First-principles data

singly negative NV centre in zinc-blende SiC subjected to a lattice strain of (+2, −2, 0) percent by VASP (PBE) -> D 1682 MHz, ZFS parameter E 86.5 MHz
negatively charged NV center with two side-site silicon atoms in diamond strained by (+1%, +0.5%, 0%) by our DFT code (PBE, 216 sites) -> D 2426 MHz, ZFS parameter E 310 MHz, b(¹³C) at C1 22.5 MHz